DFT results

When an O atom (in C10H18HfNO; bonded to C and Hf; accepting an H bond from O) of the adsorbed product of the step O-Hf(C5H5)(NMe2)2* + iPrOH → O-Hf(C5H5)(NMe2)(OiPr)* + HNMe2 (earlier: HfCp(NMe2)3 binds at O-H and loses NMe2 as HNMe2) on (101) face of alpha-cristobalite SiO2 carrying 4.9 hydroxyls per square nanometre as single silanols (adsorbed at a surface density of 0.61 × 10¹⁴ per cm²) is calculated with r2SCAN ΔSCF on r2SCAN+rVV10 geometries (remark: its lab check passed, but had no case like this; the product may have lower forms), the E_B(O 1s) (adsorbate-free surface E_vac = 0, calibrated to one experimental line) is 536.87 eV, the XPS chemical shift of O 1s from the substrate component is -1.10 eV, the O 1s XPS shift due to initial-state effects, measured from the substrate's own peak is -0.26 eV and the final-state contribution to the O 1s core-level shift relative to the substrate peak is -0.84 eV.
When an O atom (bonded to C) of intact adsorbed CO on Ru(0001)-p(2×2)-O (θ = 1/4, hcp sites) (adsorbed at a surface density of 0.99 × 10¹⁴ per cm²) is calculated with PBEsol ΔSCF on r2SCAN+rVV10 geometries, the O 1s XPS peak position on a Fermi-referenced binding-energy scale calibrated with one measured line is 531.87 eV.
We ran HSE06 ΔSCF on r2SCAN+rVV10 geometries on a surface O atom (bonded to H and Al, and to Si of the adsorbate; donating an H bond to Cl; 0.5 Å below the adsorbate-free surface's top heavy atom) beside reacted SiMe2Cl2 (split into C2H6ClSi (on O) and Cl (with no bond to the surface)) on OH-terminated amorphous Al2O3 (7.2 OH nm⁻²) (adsorbed at a surface density of 0.90 × 10¹⁴ per cm²) (remark: its lab check passed, but had no case like this; one small patch, and a learned potential made the glass; the surface is metastable, as it has a lower form; other products may be lower) and found that its E_B(O 1s) (adsorbate-free surface E_vac = 0, calibrated to one experimental line) is 538.08 eV and its XPS chemical shift of O 1s from the substrate component is 2.09 eV.
When an O atom (in C2H3O2; bonded to C, and to Hf of the surface) of reacted acetic acid (split into C2H3O2 (on Hf) and H (on O)) on surface-hydroxylated m-HfO2(001) (7.6 OH_br/nm²) (adsorbed at a surface density of 0.95 × 10¹⁴ per cm²) is calculated with r2SCAN ΔSCF on r2SCAN+rVV10 geometries (remark: its lab check passed, but had no case like this; other products may be lower), the E_B(O 1s) (adsorbate-free surface E_vac = 0, calibrated to one experimental line) is 536.77 eV, the XPS chemical shift of O 1s from the substrate component is 1.47 eV, the O 1s XPS shift due to initial-state effects, measured from the substrate's own peak is 0.36 eV and the final-state contribution to the O 1s core-level shift relative to the substrate peak is 1.11 eV.
When an O atom (bonded to 2 Zr at 2.11 to 2.25 Å and 2 Hf at 2.21 to 2.34 Å; 4.3 Å into the orthorhombic Hf0.5Zr0.5O2 from the electrode's outer plane that the polarization points away from) in a stack of metal–insulator–metal stack of o-Hf0.5Zr0.5O2 with W(001) as both electrodes is calculated with r2SCAN ΔSCF (remark: atoms' shifts narrowly missed their lab check; one small model of the interface; the oxide's binding energies are probably too high), the Fermi-level-referenced O 1s binding energy (calibrated with one measured line) is 531.16 eV.
We ran PBEsol ΔSCF on r2SCAN geometries on an O atom (bonded to 1 Hf at 2.11 Å and 3 W at 2.12 to 2.18 Å; 2.8 Å from the defect's centre; 1.2 Å outside the electrode's outer plane) at a W vacancy (in the electrode's outer plane) in a stack of sandwich of m-phase HfO2(010) between tungsten (110) slabs (oxygen content raised by 5.6 atoms per nm²) (remark: atoms' shifts narrowly missed their lab check; one small model of the interface; the oxide's binding energies are probably too high) and found that its Fermi-level-referenced O 1s binding energy (calibrated with one measured line) is 532.01 eV.
When the mean line of the regular O atoms inside the amorphous SiO2 in a stack of SiO2/Ge(001) interface is calculated with r2SCAN ΔSCF on HSE06 geometries (remark: one small model of the interface), the O 1s binding energy relative to the Ge valence band maximum, calibrated to one experimental peak is 532.36 eV.
We ran PBEsol ΔSCF on r2SCAN+rVV10 geometries on an O atom (bonded to C; one of 5 alike) of intact adsorbed dicobalt hexacarbonyl tert-butylacetylene on bare amorphous InGaZnO4 (coverage 0.86 per nm²) (remark: its lab check passed, but had no case like this; one small patch, and a learned potential made the glass; less sure, as electrons probably drifted into a level that the hole pulls down) and found that its E_B(O 1s) (adsorbate-free surface E_vac = 0, calibrated to one experimental line) is 539.33 eV and its XPS chemical shift of O 1s from the substrate component is 3.25 eV.
We ran r2SCAN ΔSCF on r2SCAN+rVV10 geometries on an O atom (bonded to H and C; donating an H bond to O) of intact adsorbed acetylacetone (enol) on Mo(110), with half a layer of O in threefold hollows (2×1) (coverage 0.89 per nm²) (remark: its lab check passed, but had no case like this; at best metastable, as a reacted form is lower) and found that its O 1s XPS peak position on a Fermi-referenced binding-energy scale calibrated with one measured line is 532.82 eV.
When an O atom (bonded to 1 Al at 1.90 Å, 2 Hf at 2.05 to 2.17 Å and 1 Ti at 2.33 Å; 1.6 Å into the monoclinic HfO2(001) from the electrode's outer plane) in a stack of Ti3AlC(001)/monoclinic HfO2(001)/Ti3AlC(001) is calculated with LAK ΔSCF on r2SCAN geometries (remark: atoms' shifts narrowly missed their lab check; one small model of the interface; the stack's own moments are left out; the oxide's binding energies are probably too high), the Fermi-level-referenced O 1s binding energy (calibrated with one measured line) is 531.50 eV.
We ran r2SCAN ΔSCF on r2SCAN+rVV10 geometries on an O atom (bonded to H and C, and to Cu of the surface; donating an H bond to O) of intact adsorbed hexafluoroacetylacetone (enol) on uncovered (111) face of copper (adsorbed at a surface density of 1.14 × 10¹⁴ per cm²) (remark: its lab check passed, but had no case like this) and found that its O 1s XPS peak position on a Fermi-referenced binding-energy scale calibrated with one measured line is 532.33 eV.
We ran PBEsol ΔSCF on r2SCAN geometries on an O atom (bonded to 1 Ti at 1.87 Å and 2 Zr at 2.14 to 2.25 Å; 2.0 Å into the amorphous ZrO2 from the electrode's outer plane) in a stack of amorphous ZrO2 sandwiched between TiN(001) electrodes with 5.2 additional O atoms/nm² (remark: atoms' shifts narrowly missed their lab check; one small model of the interface; the oxide's binding energies are probably too high) and found that its Fermi-level-referenced O 1s binding energy (calibrated with one measured line) is 530.19 eV.
When an O atom (bonded to C and Rh; one of 6 alike) of gaseous tris(acetylacetonato)rhodium (Rh(acac)3) (gas phase, single molecule) is calculated with HSE06 ΔSCF on r2SCAN+rVV10 geometries (remark: its lab check passed, but lacked some of these elements), the vacuum-referenced O 1s core-level binding energy calibrated against one experimental peak is 536.75 eV and the O 1s binding energy shift relative to O bonded to 2 H in gas-phase H2O is -3.15 eV.
We ran HSE06 ΔSCF on r2SCAN+rVV10 geometries on an O atom (bonded to W) of gaseous tetrafluorooxotungsten (WOF4) (gas phase, single molecule) (remark: its lab check passed, but lacked some of these elements) and found that its vacuum-referenced O 1s core-level binding energy calibrated against one experimental peak is 539.81 eV and its O 1s binding energy shift relative to O bonded to 2 H in gas-phase H2O is -0.09 eV.
We ran RPBE ΔSCF on r2SCAN+rVV10 geometries on an O atom (bonded to C and Ti, and to Al of the surface; one of 3 alike) of intact adsorbed Ti(OMe)4 on pristine NiAl (110) facet (adsorbed at a surface density of 1.08 × 10¹⁴ per cm²) (remark: its lab check passed, but had no case like this) and found that its O 1s XPS peak position on a Fermi-referenced binding-energy scale calibrated with one measured line is 531.77 eV.
When an O atom (in Cl2HMoO2; bonded to Mo, and to 2 Si of the surface) of reacted MoO2Cl2 (split into Cl2MoO (on H and Si) and O (on Si)) on Si(111) with a full monolayer of H, one bound to each top Si atom (adsorbed at a surface density of 0.87 × 10¹⁴ per cm²) is calculated with PBEsol ΔSCF on r2SCAN+rVV10 geometries (remark: its lab check passed, but had no case like this; other products may be lower), the E_B(O 1s) (adsorbate-free surface E_vac = 0, calibrated to one experimental line) is 536.62 eV.